At the hybrid DFT (HSE06) level, TiGe2(010)/Ge(001) contact with B dopant atoms on interfacial Ge sites (1.24×10¹⁴/cm²) (remark: another sort of site lies lower; the contact is strongly strained; an idealized interface; the same calculation in r2SCAN failed its lab check) shows an energy difference ΔE for Ge-site substitution in bulk-like Ge, measured from the main interface site of 1.00 eV, a dopant energy on the Ge lattice site in the third Ge atomic layer from the interface, relative to the primary interface site of 0.50 eV, an energy change on moving the impurity from the main interface site to the Ge site in the first atomic layer of TiGe2 of 0.00 eV and an E_rel (Ge site, TiGe2 interior, main interface site = 0) of 1.89 eV. According to hybrid DFT (HSE06), Al_Ga substitutional defect at the interface between Au(001) and GaAs(001) (1.56×10¹⁴/cm²) (remark: an idealized interface; the same calculation in r2SCAN failed its lab check on Si and Ge) has an E_rel (Ga site, GaAs interior, main interface site = 0) of 0.12 eV, a relative energy (substituting for Ga in atomic layer 3 of GaAs, vs. main interface site) of 0.13 eV and an energy change on moving the impurity from the main interface site to the Ga site in the first atomic layer of GaAs of 0.00 eV. According to hybrid DFT (HSE06), Ge_Si substitutional defect at the Si(110)-SiO2 interface, graded-interface model (1.59×10¹⁴/cm²) (remark: energies inside the oxide are probably several eV too high; an idealized interface; this method failed its lab check) has an energy difference ΔE for Si-site substitution in bulk-like Si, measured from the main interface site of 0.11 eV, an energy at the substitutional site in the second Si atomic layer relative to the main interface site of 0.00 eV and an E_rel (Si site, SiO2 interior, main interface site = 0) of 3.87 eV. At the hybrid DFT (HSE06) level, interstitial O at the Ge/Si(001) interface (1.69×10¹⁴/cm²) (remark: a nearly equal site gives another shift) shows an interstitial site energy in the bulk-like region of Si, referenced to the main interfacial site of 0.06 eV, a ΔE (interface interstitial minus main interface site) of 0.00 eV and an interstitial site energy in the bulk-like region of Ge, referenced to the main interfacial site of 1.68 eV. According to hybrid DFT (HSE06), Pd in place of Ni at the interface of NiSi(101) on Si(111) (1.95×10¹⁴ per cm²) (remark: a nearly equal site gives another shift; an idealized interface; the same calculation in r2SCAN failed its lab check) has a ΔE (interface interstitial minus main interface site) of -0.02 eV, a site energy when replacing nickel in the second atomic layer of NiSi, with the main interface site taken as zero of 0.00 eV and an E_rel (Ni site, NiSi interior, main interface site = 0) of 0.12 eV. At the hybrid DFT (HSE06) level, interstitial sodium at the interface of Si0.5Ge0.5 grown on (001)-oriented silicon (1.69×10¹⁴/cm²) (remark: the alloy is an ordered stand-in) shows an interstitial site energy in the bulk-like region of Si, referenced to the main interfacial site of 0.21 eV, a ΔE (interface interstitial minus main interface site) of 0.00 eV and an energy change on moving from the main interface site to an interstitial site in the interior of Si0.5Ge0.5 of -0.03 eV. At the DFT (r2SCAN) level, Y3Si5(0001)/Si(111) contact with Al dopant atoms on interfacial Si sites (1.3×10¹⁴/cm²) (remark: an idealized interface; this method failed its lab check) shows an energy difference ΔE for Si-site substitution in bulk-like Si, measured from the main interface site of 0.91 eV, an energy at the substitutional site in the sixth Si atomic layer relative to the main interface site of 0.74 eV, a dopant energy on the Si lattice site in the third Si atomic layer from the interface, relative to the primary interface site of 0.44 eV, an energy at the substitutional site in the second Si atomic layer relative to the main interface site of 0.00 eV, an energy difference ΔE for Si-site substitution in the first Si atomic layer, measured from the main interface site of 0.42 eV and a site energy when replacing silicon in the second atomic layer of Y3Si5, with the main interface site taken as zero of 0.11 eV. At the hybrid DFT (HSE06) level, Fe as an interstitial at the interface of SiO2 on Si(110), graded model (1.59×10¹⁴ per cm²) (remark: energies inside the insulator are largely the cost of charging the slab; an idealized interface; this method failed its lab check) shows an interstitial site energy in the bulk-like region of Si, referenced to the main interfacial site of -0.01 eV and a ΔE (interface interstitial minus main interface site) of 0.00 eV. At the hybrid DFT (HSE06) level, NiSi(212)/Si(001) contact with N dopant atoms on interfacial Si sites (1.69×10¹⁴/cm²) (remark: another sort of site lies lower; the contact is strongly strained; an idealized interface; the same calculation in r2SCAN failed its lab check) shows a dopant energy on the Si lattice site in the third Si atomic layer from the interface, relative to the primary interface site of 0.06 eV, an energy at the substitutional site in the second Si atomic layer relative to the main interface site of 0.00 eV, a ΔE (interface interstitial minus main interface site) of -1.01 eV and an E_rel (Si site, NiSi interior, main interface site = 0) of 3.10 eV. According to hybrid DFT (HSE06), In_Ga substitutional defect at the interface between Pd(001) and GaAs(001) (1.56×10¹⁴/cm²) (remark: an idealized interface; the same calculation in r2SCAN failed its lab check on Si and Ge) has an E_rel (Ga site, GaAs interior, main interface site = 0) of 0.09 eV, a relative energy (substituting for Ga in atomic layer 3 of GaAs, vs. main interface site) of 0.00 eV and an energy change on moving the impurity from the main interface site to the Ga site in the first atomic layer of GaAs of 0.19 eV. According to hybrid DFT (HSE06), interstitial F at the Al0.5Ga0.5As/GaAs(001) interface (1.56×10¹⁴/cm²) has an energy change on moving from the main interface site to an interstitial site in the interior of GaAs of 0.87 eV, a ΔE (interface interstitial minus main interface site) of 0.00 eV and an energy change on moving from the main interface site to an interstitial site in the interior of Al0.5Ga0.5As of 0.06 eV. At the hybrid DFT (HSE06) level, La_Co substitutional defect at the interface between CoSi2(110) and Si(110) (1.59×10¹⁴/cm²) (remark: another sort of site lies lower; the contact is strongly strained; a lone dopant may differ; an idealized interface; the same calculation in r2SCAN failed its lab check) shows an energy difference ΔE for Si-site substitution in the first Si atomic layer, measured from the main interface site of -1.38 eV, a substitutional site energy on the Co site at the interface, relative to the main interface site of 0.00 eV and an E_rel (Co site, CoSi2 interior, main interface site = 0) of 2.58 eV. At the DFT (r2SCAN) level, antimony replacing silicon at the interface of C54 TiSi2(010) on Si(001) (1.35×10¹⁴/cm²) (remark: the contact is strongly strained; an idealized interface; this method failed its lab check) shows an energy difference ΔE for Si-site substitution in bulk-like Si, measured from the main interface site of 0.91 eV, an energy at the substitutional site in the seventh Si atomic layer relative to the main interface site of 0.78 eV, a dopant energy on the Si lattice site in the third Si atomic layer from the interface, relative to the primary interface site of 0.14 eV, an energy at the substitutional site in the second Si atomic layer relative to the main interface site of 0.00 eV, an energy difference ΔE for Si-site substitution in the first Si atomic layer, measured from the main interface site of 0.14 eV and a substitutional impurity energy on the Si site in the second atomic layer of C54-TiSi2, relative to the main interface site of 0.09 eV. At the DFT (r2SCAN) level, Ga_(Ge,Si) at the NiSi0.5Ge0.5(010)/Si0.5Ge0.5(001) interface (1.62×10¹⁴/cm²) (remark: an idealized interface; this method failed its lab check) shows a site energy when replacing germanium in the second atomic layer of NiSi0.5Ge0.5, with the main interface site taken as zero of 0.22 eV, a relative energy (substituting for Ge in atomic layer 3 of NiSi0.5Ge0.5, vs. main interface site) of 0.00 eV and an E_rel (Ge site, NiSi0.5Ge0.5 interior, main interface site = 0) of 0.02 eV. According to hybrid DFT (HSE06), Y in place of Ti at the interface of C49-TiSi2(021) on Si(110) (1.19×10¹⁴ per cm²) (remark: the contact is strongly strained; an idealized interface; the same calculation in r2SCAN failed its lab check) has a relative energy of the substitutional impurity on the Ti site in the third atomic layer of C49-TiSi2, referenced to the main interface site of 0.00 eV and an E_bulk − E_interface for a substitutional dopant on the Ti site of C49-TiSi2, with E_interface taken at the main interface site of 1.81 eV. At the DFT (r2SCAN) level, interstitial oxygen at the interface of Si0.75Ge0.25 grown on (110)-oriented silicon (1.19×10¹⁴/cm²) (remark: the alloy is an ordered stand-in) shows an interstitial site energy in the bulk-like region of Si, referenced to the main interfacial site of 0.11 eV, a ΔE (interface interstitial minus main interface site) of 0.00 eV and an energy change on moving from the main interface site to an interstitial site in the interior of Si0.75Ge0.25 of 0.01 eV.